Compound	Space group	System	Functional	Result
Pd2SbTe3	P-3m1	-	HISS	electronic density of states near the Fermi level (within about 0.4 eV) 0.360 states/eV per atom
PtCo2Mo	I4/mmm	pressure: 5 GPa	TPSS	electronic density of states near the Fermi level (within about 0.4 eV) 1.036 states/eV per atom; maximum atom-resolved spin moment 1.140 μB
FeLiNa2H6	P-3m1	moments aligned in the same direction	DFT-r2SCAN	electronic density of states near the Fermi level (within about 0.4 eV) 0.272 states/eV per atom; DOS spin polarization near EF -100 %; maximum atom-resolved spin moment 1.098 μB
HgAg2Yb3Ge3	Cm	-	MS-PBEl	electronic density of states near the Fermi level (within about 0.4 eV) 0.487 states/eV per atom
In9Zn3SrBa2	Fmm2	-	DFT-r2SCAN	electronic density of states near the Fermi level (within about 0.4 eV) 0.316 states/eV per atom
PdNbSe	P213	on the lattice of PdSbSe	DFT-r2SCAN	electronic density of states near the Fermi level (within about 0.4 eV) 1.059 states/eV per atom
Co8Nb3Ti	P3m1	-	DFT-PBEsol	electronic density of states near the Fermi level (within about 0.4 eV) 1.444 states/eV per atom; DOS spin polarization near EF -6.61 %; maximum atom-resolved spin moment 0.615 μB
IrLa4O7	C2/m	pressure: 6 GPa	DFT-PBEsol	electronic density of states near the Fermi level (within about 0.4 eV) 0.224 states/eV per atom
CoTiSi	Pnma	biaxially strained by -0.8% in the (001) plane	DFT-PBEsol	electronic density of states near the Fermi level (within about 0.4 eV) 0.765 states/eV per atom; energy difference ΔE with respect to the unstrained lattice 1.761 meV/atom; mean in-plane stress σ∥ (positive = tensile) -2.605 GPa
PtCoFe10	P-1	-	MS-B86bl	electronic density of states near the Fermi level (within about 0.4 eV) 0.573 states/eV per atom; DOS spin polarization near EF -28.85 %; maximum atom-resolved spin moment 2.760 μB
Nb2V2PdIn	Cmm2	-	r2SCAN-L	electronic density of states near the Fermi level (within about 0.4 eV) 0.827 states/eV per atom
Cu4Co8Nb3Hf	Pm-3m	-	DFT-r2SCAN	electronic density of states near the Fermi level (within about 0.4 eV) 0.625 states/eV per atom